First-principles data

We ran r²SCAN+rVV10 on the reaction O-Si(SiCl3)Cl2* + glycol → O-Si(SiCl3)Cl(OCH2CH2OH)* + HCl (co-reactant's ligand exchange; following O-H* + Si2Cl6 → O-Si(SiCl3)Cl2* + HCl; the grafted Si is bonded to one O of the surface; SiCl3 = trichlorosilyl) on (101) surface of α-cristobalite SiO₂ with 4.9 Q³ silanols per nm² (cell area 1.63 nm²) and found that its TS bond length of the new Si-O bond is 1.72 Å, its TS bond length of the new H-O bond is 1.23 Å, its TS bond length of the new H-Cl bond is 1.91 Å, its transition-state O-H bond length, shorter of the two bonds broken is 1.02 Å, its interatomic O-H distance at the TS for the longer of two bonds that break is 1.17 Å and its TS bond length of the scissile Si-Cl bond is 3.29 Å.